First-principles data

Within hybrid DFT (HSE06), the (010) surface of Sr2FeTaO6 [P21/c] (5.6 Å film) (remark: not the ground state) is found to have a γ_surf of 1.00 J m⁻².
monoclinic Pt₂Ni₃ [#6] was studied in DFT (r2SCAN), where its magnetic moment per atom equals 0.64 Bohr magnetons per atom.
A neutral In-on-Ga antisite defect (site 3 of 6) in triclinic In₂Ga₆P₃As₅ [#1] (32-atom host supercell, chemical potentials taken from the elemental phases) was studied in DFT (PBEsol), where its formation energy equals 0.44 eV.
Within DFT (PBEsol), the neutral N interstitial in tetragonal BaAgGa₆ [#123] (32-atom host supercell, chemical potentials taken from the elemental phases) is found to have a formation energy of 0.49 eV.
triclinic Cd₅HgS₂Se₄ [#1] was studied in DFT (r2SCAN), where its V/N equals 27.8 A^3/atom.
Within DFT (PBEsol), monoclinic YScPt₂ [#11] is found to have a density of states N(E) averaged over approximately E_F ± 0.4 eV of 0.534 states/eV per atom.
A neutral Rb vacancy in tetragonal Rb₂NbSeCl₅ [#107] (36 atoms per supercell) was studied in hybrid DFT (HSE06), where its theoretical widest band gap in the vicinity of the Fermi level equals 2.416 eV and its theoretical HOMO-LUMO energy gap ΔE_HL equals 0.000 eV.
an orthorhombic CsRbTe₃(1 1 0) slab [#36] (20.5 Å slab) was studied in DFT-LDA, where its E_vac − E_CBM equals 3.44 eV.
A slab cut parallel to the (101̄1) plane of Cr₂Rh₂C (around 9 Å in thickness, indices relative to the ordered structure's axes) was studied in DFT (PBEsol), where its workfunction equals 4.71 eV.
monoclinic MnFe₆Co₇ [#10] was studied in TM, where its density of states N(E) averaged over approximately E_F ± 0.4 eV equals 0.808 states/eV per atom, its spin polarization near the Fermi level equals -36.48 % and its largest atomic spin magnetic moment equals 2.572 μ_B.
Within r2SCAN+D3(BJ), Hf replacing Zr in rhombohedral Zr₂Ti₃Ir [#166] (sublattice concentration 1/8) is found to have a density of states N(E) averaged over approximately E_F ± 0.4 eV of 1.083 states/eV per atom.
Te replacing Mg in antifluorite dimagnesium carbide (sublattice concentration 1/32) was studied in DD-PBE0, where its theoretical widest band gap in the vicinity of the Fermi level equals 1.008 eV and its theoretical HOMO-LUMO energy gap ΔE_HL equals 1.008 eV.